DFT results

DFT (r2SCAN) gives praseodymium manganese silicide (PrMn2Si2) (I4/mmm) an optical dielectric constant (real part, 633 nm) of 13 and an ε_2 at 633 nm of 16.

DFT (r2SCAN) gives calcium gold germanide (Ca4Au5Ge2) (P2/m) a CIELAB lightness of 77, a CIE a* of 0.00, a yellowness (b*) of 5 and a CIELAB chroma of 5.

DFT (r2SCAN) gives calcium manganese nitride (Ca11Mn2N10) (Cm) a modulus of rigidity of 30.2 GPa, a modulus of elasticity in tension of 77.7 GPa, a negative ratio of transverse to axial strain of 0.29, a density of 2.84 g/cm^3, a bulk modulus (K) of 60.0 GPa and a universal anisotropy index (5G_V/G_R + K_V/K_R − 6) of 0.73.

DFT (r2SCAN) predicts that TlSbB2O6 (Cc) has a number of 6s electrons per thallium atom in filled states of 1.9, a centroid of the occupied Tl 6s PDOS (E_VBM = 0) of -1.83 eV, a number of 6p electrons per thallium atom in filled states of 0.5, a centroid of the occupied Tl 6p PDOS (E_VBM = 0) of -2.77 eV, a number of 5s electrons per antimony atom in filled states of 0.7 and a centroid of the occupied Sb 5s PDOS (E_VBM = 0) of -9.00 eV.

DFT (r2SCAN) gives cerium gold silicide (CeAu4Si2) (Cmmm) a resistivity × MFP, worst axis of 17.0 ×10⁻¹⁶ Ω m² and a transport spin polarisation of -8 %.

DFT (r2SCAN) predicts that Mg2NF (R-3m) has a number of 2p electrons per nitrogen atom in filled states of 5.1, a centroid of the occupied N 2p PDOS (E_VBM = 0) of -1.86 eV, a number of 2p electrons per fluorine atom in filled states of 5.8 and a centroid of the occupied F 2p PDOS (E_VBM = 0) of -7.09 eV.

r2SCAN+rVV10 shifted to the HSE06 gap predicts that SrLaCuTeSe2 (Cmcm) has a refractive index in the long-wavelength limit of 2.59, an electronic part of the relative permittivity (ε_el) of 6.70, a n at 589 nm of 2.86, a Δn (long-wavelength limit) of 0.106, a birefringence (λ = 589 nm) of 0.118 and a direct optical absorption onset E_onset at 1 μm⁻¹ of 2.38 eV.

r2SCAN+rVV10 predicts that Ba2SeF2 (Fddd) has a C11 of 68.0 GPa, a C12 of 42.5 GPa, a C13 of 26.2 GPa, a C22 of 61.2 GPa, a C23 of 35.2 GPa and a C33 of 116 GPa.

r2SCAN+U predicts that zinc iron fluoride (ZnFe2F6) (P4_2/mnm) has a splitting between the top valence band and the next same-spin band of 0.00 eV.

r2SCAN+rVV10 predicts that C14H9LaN2O10 (P-1) has a number of 2p electrons per nitrogen atom in filled states of 3.5, a centroid of the occupied N 2p PDOS (E_VBM = 0) of -3.65 eV, a number of 1s electrons per hydrogen atom in filled states of 0.5, a centroid of the occupied H 1s PDOS (E_VBM = 0) of -6.13 eV, a number of 5d electrons per lanthanum atom in filled states of 1.1 and a centroid of the occupied La 5d PDOS (E_VBM = 0) of -3.22 eV.

DFT (r2SCAN) gives Sc5Co4Zn intermetallic (P4/mmm) a bulk modulus of 94 GPa.

DFT (r2SCAN) predicts that V6CoGa intermetallic (Pm-3) has a number of 3d electrons per vanadium atom in filled states of 4.0, an occupied V 3d band centre relative to E_F of -1.79 eV, a number of 3d electrons per cobalt atom in filled states of 7.8, an occupied Co 3d band centre relative to E_F of -2.33 eV, a number of 4s electrons per gallium atom in filled states of 1.2 and an occupied Ga 4s band centre relative to E_F of -7.67 eV.

DFT (r2SCAN) predicts that PbC4NH5S2 (P-1) has a number of 6p electrons per lead atom in filled states of 1.4, a centroid of the occupied Pb 6p PDOS (E_VBM = 0) of -2.90 eV, a number of 2p electrons per carbon atom in filled states of 2.7, a centroid of the occupied C 2p PDOS (E_VBM = 0) of -5.84 eV, a number of 3p electrons per sulfur atom in filled states of 4.3 and a centroid of the occupied S 3p PDOS (E_VBM = 0) of -2.77 eV.

r2SCAN+rVV10 predicts that BaYbAsBr (R3m) has an Yb–As nearest-neighbor distance of 2.90 Å, a Ba–As nearest-neighbor distance of 3.18 Å and an Yb–Br nearest-neighbor distance of 3.18 Å.

r2SCAN+rVV10 predicts that Y2GeSe (I41/amd) has an abs. cross section per particle volume (small sphere in water, 400–700 nm) of 15 μm²/μm³ and an abs. cross section per particle volume (small sphere in water, 700–1350 nm) of 6.5 μm²/μm³.

DFT (r2SCAN) predicts that Yb2Cd(BO3)2 (C2/m) has a mean Bader atomic volume of ytterbium of 14.4 Å^3, a mean Bader atomic volume of cadmium of 13.9 Å^3, a mean Bader atomic volume of boron of 1.6 Å^3 and a mean Bader atomic volume of oxygen of 13.4 Å^3.

r2SCAN+rVV10 gives C3H10CdCl3N (Pnma) an energy separation between the two highest valence bands of 0.00 eV.

DFT (r2SCAN) predicts that Zr2(PO4)2(SO4) (Pc) has an E_f of -2.71 eV per atom.

DFT (r2SCAN) gives BaSrCa6 (P-6m2) a mean Bader atomic volume of barium of 43.8 Å^3, a mean Bader atomic volume of strontium of 32.2 Å^3 and a mean Bader atomic volume of calcium of 50.7 Å^3.

r2SCAN + SOC gives rubidium aluminum chloride (Rb3AlCl6) (P2_1/c) a valence-band spin splitting of 0.00 meV, a VB spin-splitting coefficient α of 0.00 eV Å, a conduction-band spin splitting Δ_c of 0.00 meV and a conduction band spin splitting parameter α_c of 0.00 eV Å.

DFT (r2SCAN) predicts that Sc2NiPt2 (Immm) has an interband imaginary permittivity ε″ at 0.5 eV of 52, an interband imaginary permittivity ε″ at 0.75 eV of 29, an interband imaginary permittivity ε″ at 1 eV of 24, an interband imaginary permittivity ε″ at 1.25 eV of 31, an interband imaginary permittivity ε″ at 1.5 eV of 28 and an interband imaginary permittivity ε″ at 2 eV of 21.

r2SCAN+rVV10 predicts that manganese niobium selenide (MnNbSe4) (C2/m) has a C11 of 42.6 GPa, a C12 of 22.9 GPa, a C13 of 24.0 GPa, a C22 of 103 GPa, a C23 of 19.1 GPa and a C33 of 76.1 GPa.

DFT (r2SCAN) predicts that TiFeCo4 intermetallic (F-43m) has an E_f of -0.13 eV per atom.

DFT (r2SCAN) predicts that NiSbAs (Pmn2_1) has a Bader partial charge averaged over Ni sites of -0.10 e, a Bader partial charge averaged over Sb sites of 0.35 e and a Bader partial charge averaged over As sites of -0.25 e.